DFT results

## amorphous Ta2O5 with 4.7 OH per nm², reaction O-[C5H13O2Si]* + MoO2Cl2 → O-MoO2Cl* + [C5H13O2Si]Cl at a full inhibitor layer of trimethoxy(propyl)silane (bound by Si(nPr)(OMe)3 + H* → SiC5H13O2* + CH4O; 1.6 per nm²), less one molecule per cell,, 1.27 nm² cell
optB88-vdW//r2SCAN+rVV10 results
remark: not checked against measurements; one patch of a glass that a learned potential made; the separated products may be too high; the slab has a lower form
reaction energy from the separated reactants to the separated products: 0.76 eV

## amorphous multicomponent oxide with In, Ga and Zn cations in a mole ratio of 4:2:3, O atom (bonded to 2 In and 1 Ga; 3.96 Å from the defect) at interstitial H (charge -1; as H on metal; nearest metals In at 1.9 Å, In at 1.9 Å, Ga at 2.8 Å, Ga at 2.9 Å and In at 3.2 Å)
LAK on r2SCAN geometries results
remark: such values missed their lab check; a learned potential made the glass; usually not the lowest form at this charge
¹⁷O quadrupolar coupling constant C_Q: 4.55 MHz

## orthorhombic (oIII, Pca2_1) Hf0.5Zr0.5O2 with 1.56% of its oxygen sites left vacant without charge compensation, (001) film at +2% biaxial strain, one quasi-random Hf16Zr16O63 cell, single domain, axis 1 the long one and 3 along the polarization as counted from fluorite
r2SCAN meta-GGA results
remark: not checked against measurements
C44: 85 GPa
C55: 66 GPa
C66: 103 GPa

## dissociation of adsorbed Al(CH3CH(CH2)CH3)Cl2 into adsorbed AlCl2 and adsorbed CH3CH(CH2)CH3 on Al/Co-terminated CoAl(110)
optB88-vdW//rev-vdW-DF2 results
remark: the same calculation in rev-vdW-DF2 missed its lab check; no saddle, as the path falls straight to the products
energy barrier of the proposed pathway from the adsorbed reactant: 0.23 eV
apparent barrier along the proposed path, referenced to the gas-phase reactant: -1.83 eV

## m-ZrO2 (space group P21/c) with substitutional Y at 12.5% and Ge at 6.25% of cation sites plus charge-compensating vacancies at 3.12% of O sites, stress-free, one quasi-random Zr26Y4Ge2O62 cell
r2SCAN+rVV10 results
remark: not checked against measurements
shortest axis of the pseudocubic unit cell: 5.149 Å
median of the three pseudocubic lattice parameters: 5.191 Å
largest pseudocubic lattice parameter: 5.367 Å

## a-InGaZnO4 cooled at a rate of 3 × 10¹² K/s, In atom (with a share of the trapped electrons; neighbours O at 2.14, 2.19, 2.26 and 2.43 Å; nearest metal Ga at 2.67 Å; 2.54 Å from the defect) at interstitial H (charge -1; as a hydroxyl; nearest metals Ga at 2.4 Å, In at 2.5 Å, Zn at 2.6 Å, In at 2.6 Å and Ga at 3.5 Å)
LAK ΔSCF on r2SCAN geometries results
remark: not checked against measurements; a learned potential made the glass; metals trap two of the electrons, and in HSE06 such forms are almost never as stable as charge +1; includes a lasting rearrangement of the glass; without the cell's charged background, about 0.2 eV higher per unit of positive charge
E_B(In 3d) − ⟨E_B(In 3d, defect-free film)⟩: -0.06 eV

## threefold-coordinated C atom with one dangling bond and three Si neighbours, near the interface between Al2O3 and 4H-SiC(0001), 1.0 Å into the 4H-SiC from interface 2, the C face, (000-1), of 4H-SiC against Al2O3, total charge 0, reaction: among the atoms of C• + H2, a step that breaks C-H and Al-H and forms C-H, Al-H and Al-H
r2SCAN+rVV10 results
remark: one path at one site in one model; an end point may not be fully relaxed; the same calculation in HSE06 missed its lab check
final-state energy relative to the isolated neutral dangling bond and gas-phase H2: 0.65 eV
ΔE(∞), reactants and products each at infinite separation: 0.47 eV

## bare (0001)-oriented α-Al2O3 substrate, ordered monolayer of the alcohol C4H10O (R-OH → RO* + H*, R = butyl, H* on a surface anion), 5.11 molecules per nm², 1 per cell
rev-vdW-DF2 results
remark: this kind of calculation missed its lab check; such changes were mostly too negative
ΔWF upon coating (vacuum-level offset, band bending not included): 1.31 eV